With r2SCAN meta-GGA, we obtain for vanadium diffusion by exchange with a vacancy in hafnium diboride (HfB2) (P6/mmm, hexagonal) (on Hf's site, paired with a vacancy of Hf) a Bader charge of V in the lowest-energy configuration of 1.25 e, a magnetic moment of V in the lowest-energy state of 0 μ_B, a defect relaxation volume in the ground state of -8.8 Å³, a minimum V-B distance in the ground state of 2.46 Å and a minimum V-Hf distance in the ground state of 3.11 Å. Calculations on the reactant complex of the gas-phase oxidative addition Cu(hfac) + H2O → CuH(hfac)(OH) (singlet; hfac: hexafluoroacetylacetonate) with ωB97X-D3(BJ) yield a length of the O–H bond that is cleaved in the reaction of 0.97 Å, a Mayer bond order for the oxygen–hydrogen bond that undergoes cleavage in the reaction of 0.95, a Cu-O internuclear distance for the bond formed in going from reactants to products of 2.00 Å, a Mayer bond order (MBO) of the Cu–O bond created during the reaction of 0.39, a Cu-H internuclear distance for the bond formed in going from reactants to products of 2.39 Å and a Mayer bond order (MBO) of the Cu–H bond created during the reaction of 0.00. With r2SCAN meta-GGA, we obtain for the point defect Fe_Mg in MgZn3Se4 (P-43m, cubic) (an ordered alloy) an unpaired electron count at charge +1 of 5, an unpaired electron count at charge 0 of 4, an unpaired electron count at charge -1 of 3, an on-site magnetic moment of Fe in the +1 charge state, integrated over the PAW sphere of 3.75 μ_B, an on-site magnetic moment of Fe in the 0 charge state, integrated over the PAW sphere of 3.45 μ_B and an on-site magnetic moment of Fe in the -1 charge state, integrated over the PAW sphere of 2.75 μ_B. With r2SCAN meta-GGA, we obtain for a normal As-As bond close to the interface between Al2O3 and the As-terminated In0.5Ga0.5As(001) surface (1.2 Å into the In0.5Ga0.5As from interface 1, the upper As-terminated (001) face of In0.5Ga0.5As against Al2O3, total charge 0, reaction: among the atoms of As-As + HCl, a step that breaks As-As and As-H and forms As-As and As-H) (remark: one path at one site in one model; not checked against measurements) an EIS relative to neutral site + HCl(g) of -0.85 eV and an EFS − E(site⁰) − E(HCl, gas) of -1.63 eV. Calculations on Cl diffusion along the Σ5 (001) twist grain boundary in fcc Ir with r2SCAN meta-GGA (remark: this method missed its lab check) yield an excess energy of Cl on a substitutional site over the most favorable Cl configuration there of 0.32 eV, an E(Cl_Ir + V_Ir pair) − E(most stable Cl state there) of 0.00 eV and a relative energy of the Cl interstitial or interstitialcy, referenced to the most stable Cl state there of 2.15 eV. Calculations on the product complex of the gas-phase protolysis MoH(O)2I + H2 → MoH2(O)2 + HI (singlet) with ωB97M-V//ωB97X-D3(BJ) (remark: not checked against measurements) yield a ΔH(298 K) relative to separated reactants of 88.8 kJ mol⁻¹. Calculations on Cu in place of an interfacial Sc atom in the Al3Sc(111)/Ru(0001) coincidence cell (one solute atom per 0.87 nm², matched at 3:13 surface cells, rotated by 16.1°, Ru strained by 2.7% and 2.7%) with DFT (PBEsol) (remark: not checked against measurements; an idealized interface, with no sites tried inside the Ru) yield a solute binding energy at the most stable site relative to a substitutional site in bulk Al3Sc, negative if bound of -1.42 eV. Calculations on interstitial O in amorphous InGaZnO4 (at a site where it rests at charge 0 as a peroxide ion, with O bonded to Ga at 1.88 Å, Zn at 2.07 Å, and O bonded to Zn at 2.00 Å, Zn at 2.22 Å) with HSE06 hybrid DFT (remark: a learned potential made the glass; not checked against measurements, and a related check on crystals missed; a single hole may be bound too weakly; one site in one model; includes a lasting rearrangement of the glass; a lower form of another sort isn't counted) yield an effective correlation energy U_eff of -0.63 eV.